First-principles data

Q: What does PET-MAD-S 1.6 (machine-learned potential) give for rutile tin dioxide [#136] ([110] axis strained uniaxially by +1.6%)?
A: The strain energy per atom is 3.260 meV per atom and the applied uniaxial stress (σ > 0 for tension) is 5.327 GPa.

Q: What does DFT-r2SCAN give for Na2Al2As3 [#14] (-1.2% equibiaxial strain in (010))?
A: The strain energy per atom is 1.720 meV per atom and the mean in-plane stress σ_∥ (positive = tensile) is -1.033 GPa.

Q: What does GFN1-xTB (tight binding) give for Pb2Se3 [#167] (+0.5% equibiaxial strain in (0001))?
A: The strain energy per atom is 0.396 meV per atom and the mean in-plane stress σ_∥ (positive = tensile) is 0.332 GPa.

Q: What does DFT-r2SCAN give for AgCdAlTe3 [#8] ((001) in-plane biaxial strain of +1.6%, no out-of-plane cell relaxation)?
A: The strain energy per atom is 4.634 meV per atom and the mean in-plane stress σ_∥ (positive = tensile) is 1.464 GPa.